{"compound": "Zn3S2Te", "space_group": "P6_3mc, #186", "system": "arsenic dopant on a tellurium site, 1-in-6 replacement", "method": "HSE06", "remark": "doubtful: the k-mesh, or the interpolation on it, may be too coarse", "calculated largest spacing between adjacent energy levels near the Fermi level [eV]": 1.053, "total magnetic moment per cell [μB]": 0.000, "largest atomic spin magnetic moment [μB]": 0.021}
{"compound": "Ge7Si5C2", "space_group": "R3m, #160", "method": "v2-sregTM", "density of states within about 0.4 eV of the Fermi energy [states/eV per atom]": 0.093}
{"compound": "HfTaTi2Se8", "space_group": "Cm", "system": "neutral H interstitial, 36-atom cell, from the pure elements", "method": "rVV10", "formation enthalpy [eV]": 0.90}
{"compound": "Ba5CaO6", "space_group": "C2/m, #12", "method": "MACE-MPA-0 (machine-learned potential)", "elastic Debye temperature θD [K]": 313.7}
{"compound": "ScCo4Sn2Ge4(001)", "space_group": "I-42m, #121", "system": "film thickness 8.3 Å", "method": "r²SCAN+rVV10", "vacuum work function [eV]": 4.96}
{"compound": "Sc2Cu3Ga", "space_group": "R-3m, #166", "system": "aluminum dopant on a gallium site, 1-in-4 replacement", "method": "N12", "density of states within about 0.4 eV of the Fermi energy [states/eV per atom]": 0.844}
{"compound": "tetragonal barium titanium oxide", "system": "yttrium dopant on a barium site, 1-in-8 replacement", "method": "PBEsol", "substitutional energy [eV]": -0.38}
{"compound": "PdNiSb4", "space_group": "P2_1/c, #14", "method": "r2SCAN", "mean Ni–neighbor distance (6 nearest neighbors) [angstrom]": 2.596}